## LiCrB₂O₅(OH) (No. 9)
r2SCAN+U results
magnetic moment: 0.18 μB per atom

## AlPO4 (P21)
GW (G0W0@r2SCAN) results
computed band gap: 9.57 eV
measured: AlPO4 (phase not stated): optical gap 8.1 eV

## CrSnS2 (R-3m)
r²SCAN results
magnetisation μ0M in r2SCAN: 0.00 T

## magnesium copper arsenide Mg₅Cu₂As₄ (No. 115), (112) slab
r²SCAN results
surface energy: 0.57 J/m²

## titanium tin silicide TiSnSi (No. 129)
r²SCAN results
density: 5.90 g/cm³
energy above competing phases: 248 meV/atom
cohesive energy: 4.49 eV/atom
states at Fermi level: 0.68 per eV per atom

## CoPd₅Pb₂Bi₂Se₄ (No. 5)
r²SCAN results
largest atomic moment: 1.71 μB
magnetisation: 0.06 T
size of the spin polarisation at Fermi level: 14 %
lead of parallel spins over the best other order: 4.8 meV per magnetic atom

## AuSbF₂ (No. 63)
r²SCAN results
magnetic moment: 0.00 μB per atom

## Mn₃Al₂Si₃O₁₂ garnet
r2SCAN+U results
shear modulus: 95 GPa
Young's modulus: 242 GPa
measured: shear modulus 93.35 GPa (garnet, single crystal, 298 K, Hill average of single-crystal constants, resonance)

## lithium bismuth oxide Li₅BiO (No. 129)
r²SCAN results
density: 3.70 g/cm³
energy above competing phases: 325 meV/atom
cohesive energy: 2.74 eV/atom
states at Fermi level: 0.18 per eV per atom

## Y2Mn2O3S2 (I4/mmm)
r²SCAN results
computed band gap: 1.09 eV

## V₂Mn₂Fe₂GeSi₄ (No. 72), double counting: fixed, kelvin: 600
PBEsol+DMFT at 600 K with a fixed double counting, paramagnetic results
paramagnet's gap by DMFT: 0.0 eV
mass enhancement by DMFT: 1.80
electronic heat capacity coefficient γ by DMFT, per formula unit: 65.1 mJ/(mol K²)
paramagnet's largest lasting local moment along one axis by DMFT: 0.73 μB
largest instantaneous local moment along one axis by DMFT: 2.05 μB

## nickel vanadium fluoride NiVF₄ (No. 18)
r2SCAN+U results
volume: 11.6 Å³ per atom